the gas-phase protolysis VOCl3 + H2O2 → VO(OOH)Cl2 + HCl
functional: PBE0-D3(BJ)//ωB97X-D3(BJ)
remark: the same calculation in ωB97M-V missed its lab check on transition metals' reaction enthalpies
Δ$_r$H(298 K): -3.4 kJ mol⁻¹

zirconium diboride (ZrB$_2$) in #191, vacancy-mediated K diffusion, at a Zr lattice site with a paired Zr vacancy, rich limits bounded by the pure elements or by spontaneously forming vacancies, no competing compounds included
functional: PBEsol on r2SCAN geometries
remark: the same calculation in r2SCAN missed its lab check; may not be converged with the cell's size; diffusion in real samples may be far faster
E$_a$ for diffusion, equilibrium c$_v$, Zr-rich: 11.09 eV
E$_a$ for diffusion, equilibrium c$_v$, B-rich: 7.85 eV

the reaction Ni(cyclo[CCHCHCHCH])(Cp)* → Ni(Cp)* + cyclo[CCHCHCHCH]* on Ni-terminated δ-Ni2Si(100) (axes b < a < c)
functional: harmonic transition-state theory on r2SCAN+rVV10//rev-vdW-DF2
remark: the same calculation in rev-vdW-DF2 missed its lab check on barriers; an adsorbate's ring lies on the surface, and has nearly left its metal
log10(k$_1$/s⁻¹), forward step, T = 200 °C: 7.2
log10(k$_1$/s⁻¹), forward step, T = 300 °C: 8.2
log10(k$_1$/s⁻¹), forward step, T = 400 °C: 8.9

indium zinc oxide (amorphous, 2 In per 1 Zn), In atom (bonded to 5 O; 3.17 Å from the defect) at interstitial H (charge -1; as a hydroxyl; nearest metals In at 2.6 Å, In at 2.8 Å, In at 2.8 Å, In at 2.8 Å and In at 3.2 Å)
functional: DFT (r2SCAN)
remark: not checked against measurements; a learned potential made the glass; it may ionize in a larger cell; metals trap two of the electrons, and in HSE06 such forms are almost never as stable as charge +1; includes a lasting rearrangement of the glass; without the cell's charged background, about 0.2 eV higher per unit of positive charge; with the core hole its sign may differ
In 1s XPS binding energy shift (initial-state approximation) referenced to the mean of all In sites in the defect-free film: -0.06 eV
initial-state ΔBE(In 1s) vs. the same atom without the defect: -0.18 eV

gas-phase reaction Ti(NH$_2$)I$_3$ + NH$_3$ → Ti(NH$_2$)$_2$I$_2$ + HI
functional: transition-state theory with Eckart tunneling on r2SCAN-D4//ωB97X-D3(BJ)
remark: the same calculation in ωB97M-V missed its lab check on rates
decadic logarithm of the reaction rate constant in cm³ per molecule per second at 100 °C in the high-pressure limit: -19.6
decadic logarithm of the reaction rate constant in cm³ per molecule per second at 200 °C in the high-pressure limit: -18.3
decadic logarithm of the reaction rate constant in cm³ per molecule per second at 300 °C in the high-pressure limit: -17.5
decadic logarithm of the reaction rate constant in cm³ per molecule per second at 400 °C in the high-pressure limit: -16.8

zincblende aluminum phosphide, Au$_\text{i}$ defect
functional: r2SCAN with HSE06 band edges
remark: a lower state may be missing; a further charge may be stable
highest stable charge state: 1 e
lowest thermodynamically stable charge state: 0.00 e

wurtzite ZnO in P63mc, Na on Zn's site next to S on O's site, in its lowest form at each charge
functional: hybrid DFT (HSE06)
remark: not checked against measurements
charge-state transition level (3+/+) referenced to the VBM: 0.83 eV
pressure coefficient of ε(+3/+1) − E$_V$: -29 meV/GPa
shift per unit pressure of the (+3/+1) trap depth measured from the conduction band edge, E$_C$ − E$_T$: 46 meV/GPa

polar o-Hf$_{0.5}$Zr$_{0.5}$O$_2$ with 6.25% of the cations replaced by Er and 1.56% of the O sites left vacant as compensation, epitaxially strained to the (111) plane of the polar phase at +2% biaxial strain, in its own lowest-energy orientation, single Hf$_{15}$Zr$_{15}$Er$_2$O$_{63}$ SQS
functional: DFT (r2SCAN)
remark: not checked against measurements
energy difference from the polar Pca2_1 film, E − E$_{film}$(Pca2_1): 0.0 meV per formula unit

hexagonal lanthanum oxide in #164, C$_\text{La}$ defect, total spin moment of 1 μB in the -2 charge state and 2 μB in the -3 charge state, with a metastable structure in the -2 charge state
functional: hybrid DFT (HSE06)
remark: one charge is never the lowest (negative U); the same atoms are lower as another defect; the carrier changes its orbital on the way; one vibration describes it poorly; the host also self-traps holes; such barriers missed their lab check, and real ones can be far lower
Marcus-theory energy barrier to hole capture, initial charge -3: 0.99 eV

trimethylsilylated α-cristobalite SiO$_2$(101) (2.4 OSiMe3/nm², 2.4 OH/nm²), C atom (in a molecule with no bond to the surface; bonded to 3 H and C; one of 2 alike) of intact adsorbed 3-hexyne, 0.61 nm⁻² coverage
functional: HSE06 ΔSCF on r2SCAN+rVV10 geometries
remark: not checked against measurements; one of several forms of this termination; at best metastable, as a reacted form is lower
core-level C 1s binding-energy shift (relative to C bonded to 3 H and C in gaseous hexyne): -1.10 eV

third intermediate in the aqueous cleavage of the Si-N bond of Si(NH2)F2-N(SiH3)2 (a cluster model of silicon nitride) by HF with H3PO4, 3 further explicit waters, etchant at 1 mol/L, its parts already together, associative path; at this point: adduct
functional: ωB97M-V/SMD//B3LYP-D4
Wiberg bond index of the Si–N bond to the leaving group: 0.45
net atomic charge of the silicon centre from intrinsic atomic orbitals: 1.91 e
charge of the departing N atom in the intrinsic atomic orbital basis: -1.08 e
Wiberg bond index of the newly formed Si–O bond: 0.57

gaseous CrBr4, name: chromium tetrabromide
functional: binary-encounter-Bethe (BEB) theory on G0W0 levels//ωB97X-D3(BJ)
remark: not checked against measurements
k$_{iz}$ (Maxwellian, T$_e$ = 2 eV): 5.8e-16 m³/s
k$_{iz}$ (Maxwellian, T$_e$ = 3 eV): 5e-15 m³/s
k$_{iz}$ (Maxwellian, T$_e$ = 5 eV): 3.2e-14 m³/s
k$_{iz}$ (Maxwellian, T$_e$ = 10 eV): 1.6e-13 m³/s

NO_S substitutional complex in monolayer 1T-HfS$_2$ without substrate
functional: hybrid DFT (HSE06)
equilibrium charge state at midgap: -1 e
most positive stable charge state: 0.00 e
minimum stable charge state: -1 e

Ag-decorated Σ5 (310)[001] symmetric tilt GB in face-centred cubic Ir, dopant on Ir site, 4.28 dopant atoms/nm²
functional: DFT (r2SCAN)
remark: the solute changed the boundary's structure
nearest-neighbor Ag-Ir distance (shortest): 2.76 Å
net atomic charge of the Ag solute from Bader analysis: 0.27 e
dilation normal to the GB plane relative to the clean GB: 0.04 Å

initially bare Si-Co-Si-trilayer-terminated CoSi$_2$(111) after adsorption of 3.6 Br per nm², reaction 1/2 Br2(g) → Br(surface), simulation cell with a 1.10 nm² cross-section parallel to the surface
functional: r2SCAN+rVV10
remark: not checked against measurements
mean energy of reaction for building up this coverage from zero: -1.91 eV
mean differential reaction energy over the coverage step from 0.9 per nm² to this coverage: -1.91 eV

bare RuAl(110), O atom (bonded to C; O-C 1.15 Å; one of 2 alike) of intact adsorbed dicobalt hexacarbonyl tert-butylacetylene, coverage 1.00 per nm²
functional: r2SCAN ΔSCF on r2SCAN+rVV10 geometries
remark: not checked against measurements; partly dissociated, with a bond stretched by over 18%; at best metastable, as a reacted form is lower; a charge-transfer final state, so the main line may lie higher
ΔE$_B$(O 1s) + Φ(adsorbate-free surface), relative to gaseous Co2(CO)6(HC≡CtBu), O bonded to C: -2.58 eV
final-state (screening) part of the O 1s shift (relative to O bonded to C in gaseous CCTBA, after adding the adsorbate-free surface's work function): -2.01 eV

4H-SiC(000$\bar{1}$):H (1 ML H on the top C layer) after substitution of 9.2 H nm⁻² by I, removal of one surface atom as SiI4(g), simulation cell with a 0.98 nm² cross-section parallel to the surface
functional: r2SCAN+rVV10
remark: not checked against measurements; an upper bound; on the hexagonally stacked one of this polytype's two terraces; this coverage is unstable against its neighbours, or a lower structure was missed
removal energy at the easiest site found, with any ligands taken from the surface: -2.88 eV

o-hafnium oxide in #29, (Ta$_\text{Hf}$–Al$_\text{Hf}$) defect complex, charge -1, spin 1/2, about C1 symmetry, nucleus: Hf with 7 O at 2.02 to 2.28 Å, 3.42 Å from the atom with the most spin
functional: hybrid DFT (HSE06)
remark: the electron may be partly the host's own
net unpaired spin inside the atomic Voronoi polyhedron: 0.006 electrons
d-orbital spin population in the atom's PAW sphere: 0.006 electrons

H* elimination from adsorbed Ni(iPr-amd)2 to give Ni(CH$_3$CH(CH$_3$)NC(CH$_3$)NC(CH$_3$)CH$_3$)(iPr-amd)* on Al/Ni-terminated NiAl(110) precovered with 1.8 CH$_3$CH(CH$_2$)CH$_3$/nm², 1.64 nm² cell, iPr-amd: N,N'-diisopropylacetamidinate
functional: RPBE//rev-vdW-DF2
remark: the clean surface was searched harder than the layer; it binds differently on the clean surface
transition-state energy relative to that on the clean surface, both referenced to the gas phase: 1.28 eV

amorphous multicomponent oxide with In, Ga and Zn cations in a mole ratio of 10:1:1, In atom (bonded to 6 O; 3.17 Å from the defect) at interstitial H (charge +1; as a hydroxyl; nearest metals In at 2.7 Å, In at 2.7 Å, In at 2.7 Å, In at 3.2 Å and In at 3.2 Å)
functional: LAK on r2SCAN geometries
remark: such values missed their lab check, which had only other elements; a learned potential made the glass; the structure isn't a minimum in HSE06; the sign means little, as η is near 1
¹¹⁵In quadrupole coupling C_Q (eQV_zz/h): 308 MHz

amorphous multicomponent oxide with In, Ga and Zn cations in a mole ratio of 2:1:3, O atom (neighbours Zn at 2.06 Å (which has 4 O), In at 2.20 Å (5 O), In at 2.24 Å (5 O), In at 2.53 Å (6 O), In at 2.54 Å (6 O); 2.89 Å from the defect) at an O vacancy with one H 2.1 Å away (charge 0; as H on metal; the missing O was bonded to 2 In, 1 Ga and 1 Zn; the metals nearest to the vacant site are In at 1.7 Å, In at 1.8 Å, Ga at 2.5 Å, Zn at 2.6 Å and Zn at 3.2 Å)
functional: DFT (r2SCAN)
remark: not checked against measurements; a learned potential made the glass; this form is never the stable one in HSE06
¹⁷O isotropic hyperfine coupling constant: -29.9 MHz
¹⁷O hyperfine coupling A$_{xx}$ (smallest-magnitude principal value): -19.7 MHz
principal ¹⁷O HFCC (middle in magnitude): -19.8 MHz
largest-magnitude principal value of the ¹⁷O hyperfine tensor: -50.0 MHz

tris(dimethylamino)silane on bare tantalum (110), not dissociated, surface concentration 0.81E14 cm-2
functional: r2SCAN+rVV10
remark: partly dissociated, with a bond stretched by over 18%; at best metastable, as a reacted form is lower in r2SCAN+rVV10
minimum Si-Ta distance between adsorbate Si and surface Ta: 2.76 Å
minimum N-Ta distance between adsorbate N and surface Ta: 2.17 Å
largest change in Si-N bond length on adsorption: 0.348 Å
largest change in C-N bond length on adsorption: 0.021 Å
largest change in C-H bond length on adsorption: 0.012 Å

zincblende gallium arsenide in #216, (Va$_\text{Ga}$–Sn$_\text{Ga}$) defect complex, charge 0, spin 1, about Cs symmetry, nucleus: As with 4 Ga at 2.45 to 2.47 Å, 7.87 Å from the atom with the most spin, mean of 2 alike
functional: r2SCAN on HSE06 geometries
remark: probably depends on the cell's size
eQV_zz/h at the ⁷⁵As nucleus: 14.5 MHz
net unpaired spin inside the atomic Voronoi polyhedron: 0.042 electrons

the reaction MoO2Cl2* → MoO2Cl* + Cl* on Mo(321) precovered with 5.4 Si per nm², 1.11 nm² cell
functional: r2SCAN+rVV10//rev-vdW-DF2
remark: the same calculation in rev-vdW-DF2 missed its lab check on clean surfaces' barriers; it may split as it lands; the barrier may be too high, as the path starts above the reactants' lowest state
energy barrier for the surface reaction from the adsorbed initial state: 0.71 eV